[HISS] cubic Ni8N (Fm-3m, no. 225) (remark: doubtful: the cells may be in different spin or electronic states, so their differences needn't come from the stated change): highest spin moment of any atom = 0.851 Bohr magnetons
[PBEsol] Y2VO5 (C2/c): highest spin moment of any atom = 0.694 Bohr magnetons